Computed values

Task: estimate the r2SCAN+SOC result for MoP4 in C2/c (r2SCAN structure, axes a < c < b) (remark: its Fermi surface is small, so slight doping could change this greatly).
Answer: product ρλ of resistivity and mean free path (constant mean free path, from the conductivity's mean over directions) 175 ×10⁻¹⁶ Ω m²

Q: What does r2SCAN+SOC give for lanthanum aluminum germanide in I41md (cell and coordinates from the r²SCAN meta-GGA)?
A: The product ρλ of resistivity and mean free path (constant mean free path, along a) is 105 ×10⁻¹⁶ Ω m², the product ρλ of resistivity and mean free path (constant mean free path, along c) is 152 ×10⁻¹⁶ Ω m² and the product ρλ of resistivity and mean free path (constant mean free path, from the conductivity's mean over directions) is 117 ×10⁻¹⁶ Ω m².

Task: estimate the LAK result for orthorhombic platinum silicide (remark: not checked against measurements; the lattice has imaginary phonons at 295 K in one or more functionals).
Answer: product ρλ of resistivity and mean free path (constant mean free path, along a) 15.1 ×10⁻¹⁶ Ω m², product ρλ of resistivity and mean free path (constant mean free path, along b) 17.4 ×10⁻¹⁶ Ω m², product ρλ of resistivity and mean free path (constant mean free path, along c) 18.7 ×10⁻¹⁶ Ω m² and product ρλ of resistivity and mean free path (constant mean free path, averaged over directions) 16.9 ×10⁻¹⁶ Ω m²

Task: estimate the DFT (r2SCAN) result for shandite-type In2Rh3S2 (cell and coordinates from the r²SCAN meta-GGA).
Answer: product ρλ of resistivity and mean free path (constant mean free path, along a) 20.5 ×10⁻¹⁶ Ω m², product ρλ of resistivity and mean free path (constant mean free path, along c) 20.1 ×10⁻¹⁶ Ω m² and product ρλ of resistivity and mean free path (constant mean free path, from the conductivity's mean over directions) 20.4 ×10⁻¹⁶ Ω m²

Q: What does DFT (PBEsol) give for Pt3Si in Pnma (r2SCAN structure, axes c < a < b)?
A: The product ρλ of resistivity and mean free path (constant mean free path, along a) is 35.6 ×10⁻¹⁶ Ω m², the product ρλ of resistivity and mean free path (constant mean free path, along b) is 24.0 ×10⁻¹⁶ Ω m², the product ρλ of resistivity and mean free path (constant mean free path, along c) is 29.5 ×10⁻¹⁶ Ω m² and the product ρλ of resistivity and mean free path (constant mean free path, from the conductivity's mean over directions) is 28.9 ×10⁻¹⁶ Ω m².

Task: estimate the DFT (r2SCAN) result for rubidium hexabromoantimonate(IV) in Fm-3m (cell and coordinates from the r²SCAN meta-GGA) (remark: without dispersion, so weakly bound layers or chains may lie too far apart).
Answer: product ρλ of resistivity and mean free path (constant mean free path) 65.1 ×10⁻¹⁶ Ω m²

Q: What does DFT (r2SCAN) give for KAu5 in P6/mmm (r2SCAN structure)?
A: The product ρλ of resistivity and mean free path (constant mean free path, along a) is 21.5 ×10⁻¹⁶ Ω m², the product ρλ of resistivity and mean free path (constant mean free path, along c) is 12.4 ×10⁻¹⁶ Ω m² and the product ρλ of resistivity and mean free path (constant mean free path, from the conductivity's mean over directions) is 17.3 ×10⁻¹⁶ Ω m².

Task: estimate the DFT (PBEsol) result for Re7B3 in P63mc (cell and coordinates from the r²SCAN meta-GGA).
Answer: product ρλ of resistivity and mean free path (constant mean free path, along a) 16.6 ×10⁻¹⁶ Ω m², product ρλ of resistivity and mean free path (constant mean free path, along c) 13.9 ×10⁻¹⁶ Ω m² and product ρλ of resistivity and mean free path (constant mean free path, from the conductivity's mean over directions) 15.6 ×10⁻¹⁶ Ω m²